When CoCdZn4O6 in R3 is calculated with LDA (remark: doubtful), the density of states within about 0.4 eV of the Fermi level is 0.227 states/eV per atom and the spin polarisation near the Fermi level is -87.63 %.
We ran r²SCAN on VMnNP in Cc (under biaxial strain of -1.6% in the (001) plane) (remark: doubtful: the average over energy may be far from the value at the Fermi level itself, and can even change the other way) and found that its density of states within about 0.4 eV of the Fermi level is 0.702 states/eV per atom.
We ran r²SCAN on Al10Co3PtRh in Pm and found that its density of states within about 0.4 eV of the Fermi level is 0.373 states/eV per atom.
When RuMn3O8 in Pm (+1.6% uniaxial strain along [100]) is calculated with MS2 (remark: not the ground state), the density of states within about 0.4 eV of the Fermi level is 0.172 states/eV per atom, the spin polarisation near the Fermi level is -2.09 % and the largest spin moment on one atom is 2.711 μB.
We ran rVV10 on PbSiCSn in P3m1 and found that its density of states within about 0.4 eV of the Fermi level is 0.364 states/eV per atom.
We ran LDA on Ni3PtGe4 in Pmc2_1 and found that its density of states within about 0.4 eV of the Fermi level is 0.295 states/eV per atom.
When RuCaO3 in Imma is calculated with r²SCAN, the density of states within about 0.4 eV of the Fermi level is 0.308 states/eV per atom, the spin polarisation near the Fermi level is -89.53 % and the largest spin moment on one atom is 1.133 μB.
When Si3C in P3m1 (+2.4% biaxial strain in the (0001) plane) is calculated with GFN1-xTB (tight binding), the density of states within about 0.4 eV of the Fermi level is 0.168 states/eV per atom, the energy relative to the unstrained cell is 12.90 meV/atom and the mean in-plane stress, positive in tension is 5.071 GPa.
We ran PBE on Ga8CuY2 in P4/mmm (ε_[100] = +1%, uniaxial) and found that its density of states within about 0.4 eV of the Fermi level is 0.386 states/eV per atom, its energy relative to the unstrained cell is 0.383 meV/atom and its uniaxial stress, positive in tension is 0.812 GPa.
We ran optB88-vdW on Pt8GeSi7 in Cm and found that its density of states within about 0.4 eV of the Fermi level is 0.266 states/eV per atom.
When HfTi4Se10 in P-3m1 (-3.6% biaxial strain in the (0001) plane) is calculated with PBE+D3(BJ), the density of states within about 0.4 eV of the Fermi level is 0.326 states/eV per atom, the energy relative to the unstrained cell is 24.73 meV/atom and the mean in-plane stress, positive in tension is -5.215 GPa.
We ran PBE on Al10MoW in P312 (under biaxial strain of -2% in the (10-10) plane) and found that its density of states within about 0.4 eV of the Fermi level is 0.193 states/eV per atom, its energy relative to the unstrained cell is 11.18 meV/atom and its mean in-plane stress, positive in tension is -5.951 GPa.
We ran optB88-vdW on MoWV2S8 in Pmm2 (under biaxial strain of +3% in the (010) plane) (remark: doubtful) and found that its density of states within about 0.4 eV of the Fermi level is 0.463 states/eV per atom.
We ran LDA on Ni7Hf4Ge6 in Im-3m and found that its density of states within about 0.4 eV of the Fermi level is 0.737 states/eV per atom.
We ran PBE+D3(BJ) on InB5N5P in P3m1 and found that its density of states within about 0.4 eV of the Fermi level is 0.293 states/eV per atom.
We ran PBEsol on Ni2PdMn in Pmmm (at the lattice parameters of MnFeNi2) and found that its density of states within about 0.4 eV of the Fermi level is 1.117 states/eV per atom and its largest spin moment on one atom is 2.752 μB.
When spinel Ti2MgO4 (pressure: 5 GPa) is calculated with SCAN, the density of states within about 0.4 eV of the Fermi level is 0.559 states/eV per atom.
We ran PBEsol+D3 on Ag2CuAl in P2/m and found that its density of states within about 0.4 eV of the Fermi level is 0.256 states/eV per atom.
When TiPdHf in Pnma (pressure: 10 GPa) is calculated with r2SCAN+D3(BJ), the density of states within about 0.4 eV of the Fermi level is 0.886 states/eV per atom.
We ran PBEsol on CdSnO2 in P4mm and found that its density of states within about 0.4 eV of the Fermi level is 0.300 states/eV per atom.
We ran LDA on Pd3Pt4CoSi8 in Pm (ε_[100] = +3.6%, uniaxial) and found that its density of states within about 0.4 eV of the Fermi level is 0.269 states/eV per atom.
We ran WC on Ir3TiO8 in C2/m and found that its density of states within about 0.4 eV of the Fermi level is 0.411 states/eV per atom.
We ran LAK on Ta3WSe4Te4 in P3m1 (ε_[0001] = +1.5%, uniaxial) (remark: doubtful) and found that its density of states within about 0.4 eV of the Fermi level is 0.530 states/eV per atom.
We ran r²SCAN on NiCo2RuSi8 in Cm (ε_[001] = -1%, uniaxial) and found that its density of states within about 0.4 eV of the Fermi level is 0.316 states/eV per atom.